| compound | space group | system | theory | remark | surface energy [J/m2] | expt. |
|---|---|---|---|---|---|---|
| δ-Ni2Al3 | P-3m1 | (10-10) surface, 10.5 Å film | MACE-MPA-0 (machine-learned potential) | - | 2.09 | - |
| Al2AsGaSb2(010) slab | Imm2, orthorhombic | 6.4 Å thin film | GGA-PBE | doubtful: it includes the strain energy of another functional's geometry | 0.60 | - |
| orthorhombic B2Os(100) slab | - | 7.2 Å thin film | MS2 | doubtful: it includes the strain energy of another functional's geometry | 2.97 | - |
| AlGaO3(11-20) slab | R-3, rhombohedral | 9.8 Å thin film | PET-OMAD-S (machine-learned potential) | - | 1.76 | - |
| O2Ti-II(001) slab | - | 4.9 Å thin film | SevenNet-0 (machine-learned potential) | - | 0.74 | O2Ti (rutile, P42/mnm): mean surface energy = 2.2 J/m² (surface enthalpy) |
| AgCuAl3 | P3m1 | (11-20) surface, 6.3 Å film | GGA-PBEsol | - | 0.99 | - |
| P4Ta(001) slab | C2/c, monoclinic | 5.5 Å thin film | GGA-PBEsol | - | 0.89 | - |
| Al2CS(11-20) slab | R-3m, rhombohedral | 4.8 Å thin film | GGA-PBEsol | doubtful: it includes the strain energy of another functional's geometry | 1.78 | - |
| NiSnTi2(100) slab | Ama2, orthorhombic | 9.1 Å thin film | r²SCAN | - | 1.29 | - |
| Mn3Sn(0001) slab | P63/mmc, hexagonal | 4.2 Å thin film | GGA-PBE | doubtful: it includes the strain energy of another functional's geometry | 1.20 | - |
| chalcopyrite As2SnZn(110) slab | - | 6.2 Å thin film | PW91 | doubtful: it includes the strain energy of another functional's geometry | 0.56 | - |
| Ge2Sb2Se5(010) slab | Cm, monoclinic | 11.2 Å thin film | PET-MAD-S 1.6 (machine-learned potential) | - | 0.03 | - |
| CaNiP2Zn(100) slab | I-4m2, tetragonal | 5.8 Å thin film | GGA-PBE | doubtful: it includes the strain energy of another functional's geometry | 0.75 | - |
| hexagonal MnNiGe | P63/mmc | (11-20) surface, 6.1 Å film | GGA-PBE | - | 1.45 | - |
| B2 TiCo | Pm-3m | (110) surface, 4.2 Å film | GGA-PBE | - | 1.79 | - |
| GeN2OSi(010) slab | Cm, monoclinic | 7.5 Å thin film | GGA-PBEsol | - | 1.99 | - |